First-principles data

According to RPBE on r2SCAN geometries, Re interstitial migration in dimolybdenum nitride [I4_1/amd, No. 141] (remark: not checked against measurements; the host's order may not be its lowest; the perfect host can distort, which makes this less sure; a lower, disordered structure isn't counted) has a migration energy for three-dimensional diffusion of 0.60 eV and a highest saddle-point energy along the Re diffusion path relative to bulk Re of 6.97 eV.

According to r2SCAN, Re migration by the vacancy mechanism in NiAl [Pm-3m] (on Ni's site, paired with a vacancy of Ni) (remark: not checked against measurements; activation energies built on it missed their lab check) has a migration energy for three-dimensional diffusion of 3.68 eV and a highest transition-state energy among the impurity hops, referenced to the ground-state impurity–vacancy complex of 3.68 eV.

According to HSE06, La interstitial migration in α-quartz germanium dioxide [P3_121, No. 152] (path: the lowest for long-range travel along one line, charge +3) (remark: not checked against measurements) has a migration barrier of 0.41 eV.

According to RPBE on r2SCAN geometries, Cr diffusion via vacancies in ruthenium aluminide [Pm-3m, No. 221] (on Al's site, paired with a vacancy of Al) (remark: not checked against measurements; activation energies built on it missed their lab check) has a migration energy for three-dimensional diffusion of 3.22 eV and a highest transition-state energy among the impurity hops, referenced to the ground-state impurity–vacancy complex of 3.22 eV.

At the PBEsol level, diffusion of the pair of substitutional Ge and a vacancy on Al sites along the Σ5 (310)[001] symmetric tilt grain boundary in CsCl-type IrAl (remark: not checked against measurements) shows a migration energy along [001] of 1.23 eV, a migration energy along [1-30] of 3.90 eV, a lowest activation energy for migration along the boundary minus that in the bulk of -1.32 eV and a migration barrier in the easiest direction minus the bulk's, plus the segregation energy of -1.91 eV.

According to optB86b-vdW on r2SCAN geometries, Pd interstitial migration in Ti2AlN [P6_3/mmc, No. 194] (remark: not checked against measurements) has an in-plane migration barrier, (001) plane of 0.36 eV, an upper bound on the 3D migration barrier of 9.08 eV and a highest saddle-point energy along the Pd diffusion path relative to bulk Pd of 1.11 eV.

At the PBEsol on r2SCAN geometries level, Mn interstitial migration in rhodium silicide [Pnma, No. 62] (axes b < a < c) (remark: not checked against measurements) shows a migration energy along [010] of 1.14 eV, an in-plane migration barrier, (100) plane of 1.30 eV, a migration energy for three-dimensional diffusion of 1.91 eV and a highest saddle-point energy along the Mn diffusion path relative to bulk Mn of 3.95 eV.

At the PBEsol level, Zr interstitial migration in hexagonal lanthanum oxide [P-3m1, No. 164] (path: the lowest for long-range travel within one plane, charge +2) (remark: not checked against measurements) shows a migration barrier of 2.21 eV.

At the PBEsol level, diffusion of Mg-site Cd via Mg vacancies in rock-salt magnesium oxide (path: the lowest for long-range travel, charge -2) (remark: not checked against measurements) shows a migration barrier of 1.98 eV, a migration volume (positive if pressure raises the barrier) of 5.4 Å³, a biaxial strain sensitivity of the activation energy for migration, (001) plane, tension positive, signed minimum over orientations of -124 meV/%, a strain derivative of the migration barrier for biaxial strain in the (001) plane (tensile positive), maximum over orientations of -47 meV/%, a lowest (signed) strain coefficient of the migration energy among orientations, under uniaxial tension along [110] of -142 meV/% and a max. dE_m/dε over orientations (uniaxial stress ∥ [110], tensile ε > 0) of 26 meV/%.

According to r2SCAN, K diffusion via vacancies in iridium monosilicide [Pnma, No. 62] (on Si's site, paired with a vacancy of Si, axes b < a < c) (remark: not checked against measurements; the whole cell distorts, so it may depend on the cell's size; an upper bound; activation energies built on it missed their lab check) has a migration energy along [010] of 2.62 eV, an upper bound on the 3D migration barrier of 3.29 eV and a highest transition-state energy among the impurity hops, referenced to the ground-state impurity–vacancy complex of 1.20 eV.

At the r2SCAN level, Na diffusion via vacancies in titanium silicon carbide [P6_3/mmc, No. 194] (on Si's site, paired with a vacancy of Si) (remark: not checked against measurements; activation energies built on it missed their lab check) shows an in-plane migration barrier, (001) plane of 0.84 eV and a highest transition-state energy among the impurity hops, referenced to the ground-state impurity–vacancy complex of 0.80 eV.

At the RPBE level, diffusion of Pt-site Mo via Pt vacancies in fcc platinum (path: the lowest for long-range travel) (remark: an unconfirmed saddle) shows a migration barrier of 2.38 eV.